{"formula": "monoclinic hafnium dioxide", "case": "Al_Hf–Zr_Hf complex, charge -1, atom: O with 1 Al at 1.94 Å, 1 Zr at 2.09 Å and 1 Hf at 2.14 Å, 1.9 Å from the defect", "xc": "r2SCAN ΔSCF", "remark": "such values missed their lab check", "core-level O 1s binding-energy shift (relative to the same site in the perfect crystal) [eV]": -0.42, "core-level O 1s binding-energy shift (relative to the mean over O's sites in the perfect crystal) [eV]": -0.67, "initial-state part of the O 1s shift (relative to the same site in the perfect crystal) [eV]": -0.39, "final-state (screening) part of the O 1s shift (relative to the same site in the perfect crystal) [eV]": -0.03}
{"formula": "trimolybdenum silicide", "sg": "Pm-3n, no. 223", "case": "vacancy-mediated migration of aluminum, on the Mo sublattice, in a pair with one Mo vacancy", "xc": "DFT (r2SCAN)", "Bader charge of Al (at the transition state) [e]": 1.81, "magnetic moment of Al (at the transition state) [μB]": 0, "relaxation volume (at the transition state) [Å³]": -3.6, "shortest Al-Mo distance (at the transition state) [Å]": 2.46, "shortest Al-Si distance (at the transition state) [Å]": 2.54}
{"formula": "association complex formed by Ti(C2H5)2F2 and Zn(C2H5)2 in the gas phase before they exchange ligands to yield Ti(C2H5)3F and Zn(C2H5)F", "case": "spin multiplicity 1", "xc": "ωB97X-D3(BJ)", "entropy at 298 K and 1 bar relative to the separated reactants [J/(mol K)]": -177.2, "total Hirshfeld charge on the first reactant's atoms [e]": -0.01}
{"formula": "bilayer of BiTeI (Te-Bi-I from the bottom) on BiTeI (I-Bi-Te from the bottom) in AcB AcB stacking", "case": "atomic planes listed from the bottom, A/B/C for anions and a/b/c for cations", "xc": "rev-vdW-DF2", "remark": "not checked against measurements", "interlayer shear mode of rigid layers [cm-1]": 16.7, "interlayer breathing mode of rigid layers [cm-1]": 21.5}
{"formula": "t-KNbO3(001) (space group P4mm) between VN(001) electrodes in short circuit", "case": "17 cation planes thick, ending in KO, rock-salt VN strained to fit the film, started as one domain, polarity named as it started, planes counted from the interface that the polarization points away from", "xc": "r2SCAN+rVV10", "remark": "not checked against measurements; the film split into two opposed domains, so its polarization and field are only means", "mean cation Bader charge in cation plane 1 [e]": 0.81, "mean cation Bader charge in cation plane 2 [e]": 2.72, "mean cation Bader charge in cation plane 3 [e]": 0.83, "mean cation Bader charge in cation plane 4 [e]": 2.80, "mean cation Bader charge in cation plane 5 [e]": 0.83, "mean cation Bader charge in cation plane 6 [e]": 2.82}
{"formula": "beta-silicon nitride", "sg": "P6_3/m, no. 176", "case": "Al_Si–Al_Si complex, minimum-energy configuration at every charge state", "xc": "hybrid DFT (HSE06)", "remark": "the pair may not be bound; not checked against measurements", "change in formation energy at a hydrostatic volume change of -1.5% (charge -2, Fermi level at the valence band top) [meV]": 232, "change in formation energy at a hydrostatic volume change of +1.5% (charge -2, Fermi level at the valence band top) [meV]": -233, "change in formation energy at -2% biaxial strain in the (001) plane (charge -2, Fermi level at the valence band top) [meV]": 363, "change in formation energy at +2% biaxial strain in the (001) plane (charge -2, Fermi level at the valence band top) [meV]": -410, "change in formation energy at -1% strain under uniaxial stress along [100] in the most favourable orientation (charge -2, Fermi level at the valence band top) [meV]": 34, "change in formation energy at +1% strain under uniaxial stress along [100] in the most favourable orientation (charge -2, Fermi level at the valence band top) [meV]": -77}
{"formula": "niobium mononitride", "sg": "Fm-3m, no. 225", "case": "compressed along the [110] axis, cell otherwise free to relax", "xc": "DFT (r2SCAN)", "remark": "in r2SCAN the structure is unstable, or nearly so, even before it's strained", "transverse strain (along [001], at 0.8% compressive strain) [%]": 0.0, "transverse strain (along [001], at 2% compressive strain) [%]": 0.1, "transverse strain (along [001], at 4% compressive strain) [%]": 0.1, "transverse strain (along [001], at 5% compressive strain) [%]": 0.0, "transverse strain (along [001], at 6% compressive strain) [%]": -0.1, "transverse strain (along [001], at 6.5% compressive strain) [%]": -0.1}
{"formula": "amorphous multicomponent oxide with In, Ga and Zn cations in a mole ratio of 1:4:1", "case": "O atom (neighbours Ga at 1.80 Å (which has 3 O), Ga at 1.95 Å (5 O), Zn at 1.95 Å (4 O); 2.7 Å from the defect) at an O vacancy (charge +2; the missing O was bonded to 1 In, 1 Ga and 1 Zn; nearest metals Ga at 2.4 Å, Zn at 2.6 Å, In at 2.6 Å, Ga at 2.8 Å and Ga at 2.9 Å), 1 eV broadening applied, energy calibrant: measured ZnO peak", "xc": "r2SCAN with a full core hole", "remark": "not checked against measurements; a learned potential made the glass", "peak cross-section of the O K-edge absorption (1st of 4 peaks) [Mb]": 0.39, "peak cross-section of the O K-edge absorption (2nd of 4 peaks) [Mb]": 1.07, "peak cross-section of the O K-edge absorption (3rd of 4 peaks) [Mb]": 0.91, "peak cross-section of the O K-edge absorption (4th of 4 peaks) [Mb]": 0.70}
{"formula": "amorphous multicomponent oxide with In, Ga and Zn cations in a mole ratio of 1:3:6", "case": "O atom (bonded to 1 In, 1 Ga and 1 Zn; 2.95 Å from the defect) at an O vacancy with one H 3.6 Å away (charge -1; as H on metal; the missing O was bonded to 4 Zn; the metals nearest to the vacant site are Zn at 1.6 Å, In at 1.6 Å, Zn at 1.9 Å, Zn at 3.3 Å and Zn at 3.5 Å)", "xc": "LAK on r2SCAN geometries", "remark": "such values missed their lab check; a learned potential made the glass; metals trap two of the electrons, and in HSE06 such forms are almost never as stable as charge +1", "quadrupole coupling C_Q of ¹⁷O [MHz]": 4.80}
{"formula": "gas-phase protolysis Hf(N(CH3)2)4 + CH3CH(CH3)OH → Hf(CH3CH(CH3)O)(N(CH3)2)3 + HN(CH3)2", "xc": "ωB97M-V//ωB97X-D3(BJ)", "remark": "this method missed its lab check on activation energies", "activation enthalpy at 298 K (from separated reactants, singlet path) [kJ/mol]": -50.4}
{"formula": "pristine Ru(0001)", "case": "ordered monolayer of the thiol C6H5F9S (R-SH → RS* + ½ H2, R = 1H,1H,2H,2H-perfluorohexyl), 3.17 molecules/nm², 2 per cell", "xc": "rev-vdW-DF2", "remark": "not checked against measurements", "reaction energy per molecule (from the uncoated surface and the gas, negative if favourable) [eV]": -2.61, "reaction energy per area (from the uncoated surface and the gas, negative if favourable) [eV/nm²]": -8.3, "work function of the uncoated surface [eV]": 5.33}
{"formula": "homogeneous gas-phase protolytic reaction between SiH3N(CH3)2 and CH3CH(CH3)OH producing SiH3OCH(CH3)2 and HN(CH3)2", "xc": "transition-state theory with Eckart tunneling on r2SCAN-D4//ωB97X-D3(BJ)", "remark": "the same calculation in ωB97M-V missed its lab check on rates", "log10 of the rate constant in cm³ molecule⁻¹ s⁻¹ (100 °C, high-pressure limit)": -21.4, "log10 of the rate constant in cm³ molecule⁻¹ s⁻¹ (200 °C, high-pressure limit)": -20.3, "log10 of the rate constant in cm³ molecule⁻¹ s⁻¹ (300 °C, high-pressure limit)": -19.6, "log10 of the rate constant in cm³ molecule⁻¹ s⁻¹ (400 °C, high-pressure limit)": -19.0}
{"formula": "bare W(110)", "case": "surface W atom (bonded to 10 W, and to O and C of the adsorbate; 0.1 Å above the adsorbate-free surface's top heavy atom; one of 5 alike) beside the adsorbed product of the step W(CO)5* → W(CO)4* + CO* (earlier: W(CO)6 dissociates at its bond to CO), coverage 0.88 per nm²", "xc": "r2SCAN+rVV10", "remark": "the product may have lower forms", "shortest bond length W-W [Å]": 2.63, "longest bond length W-W [Å]": 3.30, "bond length W-O (to the adsorbate) [Å]": 2.09, "bond length W-C (to the adsorbate) [Å]": 2.28}
{"formula": "amorphous Ga2O3", "case": "Ga atom (with a share of the trapped electrons; neighbours O at 1.87, 1.89 and 1.92 Å; nearest metal Ga at 2.46 Å; 1.53 Å from the defect) at an O vacancy (charge 0; the missing O was bonded to 3 Ga; nearest metals Ga at 1.4 Å, Ga at 1.5 Å, Ga at 2.8 Å, Ga at 3.2 Å and Ga at 3.3 Å)", "xc": "DFT (r2SCAN)", "remark": "a learned potential made the glass", "gain of s electrons in the atom's sphere (relative to the same atom without the defect)": 0.07}
{"formula": "α-tantalum metal", "case": "vacancy-mediated vanadium diffusion on the tantalum sublattice, path: the lowest for long-range travel", "xc": "DFT (r2SCAN)", "remark": "a rival form or path lies close; the same calculation in PBEsol missed its lab check", "migration volume (positive if pressure raises the barrier) [Å³]": 1.8, "slope of the migration barrier with tensile biaxial strain in the (110) plane (minimum over orientations) [meV/%]": -37, "slope of the migration barrier with tensile biaxial strain in the (110) plane (maximum over orientations) [meV/%]": -7, "slope of the migration barrier with tensile strain under uniaxial stress along [100] [meV/%]": -6}
{"formula": "α-quartz SiO2", "sg": "P3221", "case": "Hf on Si's site next to interstitial Cu, charge +2, spin 1/2, about C1 symmetry, nucleus: O with 2 Si at 1.62 to 1.65 Å, 2.61 Å from the atom with the most spin", "xc": "hybrid DFT (HSE06)", "isotropic ¹⁷O hyperfine coupling a [MHz]": -8.82, "axial ¹⁷O hyperfine coupling b (A∥ = a + 2b) [MHz]": -2.34, "quadrupole coupling eQVzz/h of ¹⁷O [MHz]": -4.92, "field-gradient asymmetry η": 0.72, "net spin on the atom (in its Voronoi cell) [electrons]": 0.011, "net s spin on the atom (in its PAW sphere) [electrons]": 0.001}
{"formula": "cadmium telluride", "sg": "F-43m, no. 216", "case": "tensile axis ∥ [210], all other σij = 0", "xc": "HSE06 on r2SCAN geometries", "remark": "the same calculation in r2SCAN missed its lab check; a rough estimate, from a coarse k-mesh", "ideal tensile strength (estimated at r2SCAN's peak strain) [GPa]": 6.41}
{"formula": "V_O in amorphous In-W-O (In:W = 5:1 at. ratio)", "case": "mean over sites, Fermi level at the conduction band minimum, against ½O2", "xc": "DFT (r2SCAN)", "remark": "a learned potential made the glass; not checked against measurements; single trapped electrons weren't searched, and may be lower in hybrids", "formation energy (charge +2) [eV]": 3.21}
{"formula": "aqueous-phase Zr–O bond scission in the ZrO2 cluster model Zr(OH)3-OZr(OH)3 by CH3COOH", "case": "+3 explicit H₂O, c(etchant) = 1 mol/L, metal first coordinates the entering group, alternative to the most favorable path found", "xc": "ωB97M-V/SMD//B3LYP-D4", "remark": "this method missed its lab check; the metal has fewer neighbors than in many solids, so may react far more easily than its film; the metal may hold too few waters; ωB97M-V's barriers on metals are below measured ones; forms with a further bridge, which can be much lower, were left out", "Gibbs energy barrier at 25 °C (largest rise from the reactants or any minimum reached first) [kJ/mol]": 50.8}
{"formula": "amorphous oxide of In and Ga in the atomic ratio 1:2", "case": "Ga atom (bonded to 4 O; 3.92 Å from the defect) at an O vacancy (charge 0; the missing O was bonded to 3 Ga; nearest metals Ga at 1.6 Å, Ga at 1.7 Å, Ga at 2.3 Å, Ga at 2.9 Å and Ga at 3.1 Å)", "xc": "DFT (r2SCAN)", "remark": "not checked against measurements; a learned potential made the glass; with the core hole its sign may differ", "initial-state Ga 1s binding-energy shift (relative to its element's mean in the defect-free film) [eV]": 0.08, "initial-state Ga 1s binding-energy shift (relative to the same atom without the defect) [eV]": -0.07}
{"formula": "the aqueous equilibrium [B(H2PO4)(OH)2] + H3PO4 ⇌ [B(H2PO4)2(OH)(H2O)]", "case": "ligand, in any protonation state: phosphate", "xc": "LC-ωPBE-D3(BJ)/SMD//B3LYP-D4 with no outer waters", "remark": "not checked against measurements, and ωB97M-V/SMD's mean absolute error on binding constants is 9.3 log units", "log10 of the equilibrium constant at 25 °C": -0.8}
{"formula": "bare Al(111)", "case": "O atom (in C5H7O2; bonded to C, and to Al of the surface; one of 2 alike) of the adsorbed product of the step Cu(acac)2 → Cu(acac)* + acac*, coverage 0.91 per nm²", "xc": "RPBE ΔSCF on r2SCAN+rVV10 geometries", "remark": "its lab check passed, but had no case like this; the product may have lower forms", "core-level O 1s binding energy (from the Fermi level, calibrated to one measured line) [eV]": 531.65}
{"formula": "gaseous SbHBr", "case": "name: bromohydridoantimony", "xc": "binary-encounter-Bethe (BEB) theory on G0W0 levels//ωB97X-D3(BJ)", "remark": "this method missed its lab check", "peak total electron-impact ionization cross section [Å²]": 9.99}
{"formula": "aluminum nitride", "case": "Ti_Al–H_i complex, charge +1, spin 1/2, about Cs symmetry, nucleus: Ti with 4 N at 1.94 to 2.14 Å, part of the defect and with the most spin", "xc": "hybrid DFT (HSE06)", "remark": "transition-metal guests' couplings missed their lab check; this charge is never the stable one; much of the isotropic part may be the PAW potential's error; the orbital term is left out, and may be large", "principal ⁴⁷Ti hyperfine value (smallest in size) [MHz]": 15.7, "principal ⁴⁷Ti hyperfine value (middle in size) [MHz]": 36.1, "principal ⁴⁷Ti hyperfine value (largest in size) [MHz]": 72.7, "core-polarization part of the isotropic ⁴⁷Ti hyperfine coupling [MHz]": 56.4}